DFT results

Task: estimate the PBE0-D3(BJ)//ωB97X-D3(BJ) result for gaseous HfI (name: hafnium monoiodide) (remark: not checked against measurements; includes a large, rough spin-orbit shift).
Answer: IE_v 6.77 eV and adiabatic ionisation energy 6.72 eV

Q: What does r²SCAN-D4//ωB97X-D3(BJ) give for gaseous BCl2(O2CH) (name: dichloro(formato)borane) (remark: not checked against measurements)?
A: The IE_v is 10.80 eV, the adiabatic ionisation energy is 10.20 eV, the electron affinity E(optimized neutral) − E(optimized anion) is 0.91 eV and the vertical detachment energy of the anion is 2.63 eV.

Task: estimate the r²SCAN-D4//ωB97X-D3(BJ) result for gaseous P(CF3) (name: (trifluoromethyl)phosphorus) (remark: not checked against measurements).
Answer: IE_v 10.68 eV, AIE (cation rearranges) 8.10 eV, EA_vert 1.59 eV, electron affinity E(optimized neutral) − E(optimized anion) 1.80 eV and vertical detachment energy of the anion 1.91 eV

Q: What does r²SCAN-D4//ωB97X-D3(BJ) give for gaseous SnCl(NMe2) (name: chloro(dimethylamido)tin) (remark: not checked against measurements)?
A: The IE_v is 8.29 eV, the EA_vert is 0.57 eV, the electron affinity E(optimized neutral) − E(optimized anion) is 0.90 eV and the vertical detachment energy of the anion is 1.55 eV.

Q: What does r²SCAN-D4//ωB97X-D3(BJ) give for gaseous AlMe2(OSiH3) (name: dimethyl(siloxo)aluminium) (remark: not checked against measurements)?
A: The IE_v is 9.31 eV, the adiabatic ionisation energy is 8.92 eV, the electron affinity E(optimized neutral) − E(optimized anion) is 0.28 eV and the vertical detachment energy of the anion is 1.13 eV.

Q: What does r²SCAN-D4//ωB97X-D3(BJ) give for gaseous SiMe2(OSiH3) (name: dimethyl(siloxo)silicon) (remark: not checked against measurements)?
A: The IE_v is 7.45 eV, the adiabatic ionisation energy is 6.20 eV, the EA_vert is 0.34 eV, the electron affinity E(optimized neutral) − E(optimized anion) is 1.02 eV and the vertical detachment energy of the anion is 1.68 eV.

Q: What does ωB97M-V//ωB97X-D3(BJ) give for gaseous GeH3(NCO) (name: (isocyanato)germane) (remark: not checked against measurements)?
A: The IE_v is 10.75 eV, the adiabatic ionisation energy is 10.38 eV, the electron affinity E(optimized neutral) − E(optimized anion) is 0.00 eV and the vertical detachment energy of the anion is 2.18 eV.

Q: What does B2GP-PLYP-D3(BJ)//ωB97X-D3(BJ) give for gaseous SiMe3(NHMe) (name: trimethyl(methylamino)silane) (remark: not checked against measurements)?
A: The IE_v is 8.55 eV and the adiabatic ionisation energy is 8.02 eV.

Task: estimate the CCSD(T)//ωB97X-D3(BJ) result for gaseous SrCl (name: strontium monochloride) (remark: not checked against measurements).
Answer: IE_v 5.64 eV, adiabatic ionisation energy 5.60 eV, EA_vert 1.17 eV, electron affinity E(optimized neutral) − E(optimized anion) 1.23 eV and vertical detachment energy of the anion 1.24 eV

Q: What does r²SCAN-D4//ωB97X-D3(BJ) give for gaseous AlMe(O2CH) (name: (formato)(methyl)aluminium) (remark: not checked against measurements)?
A: The IE_v is 7.48 eV, the adiabatic ionisation energy is 6.46 eV, the EA_vert is 0.46 eV, the adiabatic electron affinity including structural rearrangement of the anion is 0.91 eV and the VDE of the rearranged anion is 1.90 eV.

Q: What does CCSD(T)//ωB97X-D3(BJ) give for gaseous HfEtCl (name: chloro(ethyl)hafnium) (remark: not checked against measurements; the spin-orbit correction may lower a closed shell slightly too much)?
A: The IE_v is 7.30 eV, the AIE (cation rearranges) is 6.76 eV, the EA_vert is 0.62 eV and the electron affinity E(optimized neutral) − E(optimized anion) is 0.75 eV.

Task: estimate the PBE0-D3(BJ)//ωB97X-D3(BJ) result for gaseous B(CO) (name: carbonylboron) (remark: not checked against measurements).
Answer: IE_v 9.99 eV, adiabatic ionisation energy 9.23 eV, EA_vert 1.50 eV, electron affinity E(optimized neutral) − E(optimized anion) 1.63 eV and vertical detachment energy of the anion 1.71 eV

Q: What does PBE0-D3(BJ)//ωB97X-D3(BJ) give for gaseous Ir(Me-amd)(C2H4) (name: (N,N'-dimethylacetamidinato)(ethylene)iridium) (remark: not checked against measurements)?
A: The IE_v is 6.32 eV, the adiabatic ionisation energy is 6.12 eV, the electron affinity E(optimized neutral) − E(optimized anion) is 0.89 eV and the vertical detachment energy of the anion is 1.47 eV.

Q: What does r²SCAN-D4//ωB97X-D3(BJ) give for gaseous GaFI2 (name: fluorodiiodogallium) (remark: this method's mean absolute error is over its lab check's limit)?
A: The IE_v is 9.61 eV.

Task: estimate the CCSD(T)//ωB97X-D3(BJ) result for gaseous Ge(O)H2 (name: dihydridooxogermanium).
Answer: IE_v 10.26 eV

Q: What does ωB97M-V//ωB97X-D3(BJ) give for gaseous EtNH2 (name: ethylamine)?
A: The IE_v is 9.49 eV and the adiabatic ionisation energy is 8.72 eV.

Q: What does ωB97M-V//ωB97X-D3(BJ) give for gaseous MoCl5(NHMe2) (name: pentachloro(dimethylamine)molybdenum) (remark: not checked against measurements; far from the other functionals)?
A: The IE_v is 8.97 eV, the electron affinity E(optimized neutral) − E(optimized anion) is 4.12 eV and the vertical detachment energy of the anion is 4.30 eV.

Task: estimate the ωB97M-V//ωB97X-D3(BJ) result for gaseous PdF3 (name: palladium trifluoride) (remark: not checked against measurements; the double hybrid and the other functionals disagree).
Answer: IE_v 12.78 eV

Q: What does r²SCAN-D4//ωB97X-D3(BJ) give for gaseous MoMeCl5 (name: pentachloro(methyl)molybdenum) (remark: not checked against measurements)?
A: The IE_v is 9.51 eV, the AIE (cation rearranges) is 6.98 eV, the EA_vert is 3.61 eV, the electron affinity E(optimized neutral) − E(optimized anion) is 3.97 eV and the vertical detachment energy of the anion is 3.98 eV.

Task: estimate the CCSD(T)//ωB97X-D3(BJ) result for gaseous SnH3(CF3) (name: trihydrido(trifluoromethyl)tin) (remark: not checked against measurements).
Answer: IE_v 11.40 eV, adiabatic ionisation energy 10.04 eV, electron affinity E(optimized neutral) − E(optimized anion) 0.22 eV and vertical detachment energy of the anion 1.86 eV

Task: estimate the PBE0-D3(BJ)//ωB97X-D3(BJ) result for gaseous SiH3(nBu) (name: butylsilane) (remark: not checked against measurements).
Answer: IE_v 10.20 eV and adiabatic ionisation energy 9.32 eV

Q: What does PBE0-D3(BJ)//ωB97X-D3(BJ) give for gaseous Sn(GeH3)Cl3 (name: trichloro(germyl)tin) (remark: not checked against measurements)?
A: The IE_v is 10.31 eV, the adiabatic ionisation energy is 9.67 eV, the EA_vert is 0.74 eV, the electron affinity E(optimized neutral) − E(optimized anion) is 1.91 eV and the vertical detachment energy of the anion is 3.37 eV.

Task: estimate the PBE0-D3(BJ)//ωB97X-D3(BJ) result for gaseous ZrMeCl2 (name: dichloro(methyl)zirconium) (remark: not checked against measurements).
Answer: IE_v 7.61 eV, adiabatic ionisation energy 7.25 eV and EA_vert 0.87 eV

Task: estimate the r²SCAN-D4//ωB97X-D3(BJ) result for gaseous TiH2F (name: fluorodihydridotitanium) (remark: not checked against measurements).
Answer: IE_v 8.92 eV, AIE (cation rearranges) 7.61 eV, EA_vert 0.92 eV and electron affinity E(optimized neutral) − E(optimized anion) 1.12 eV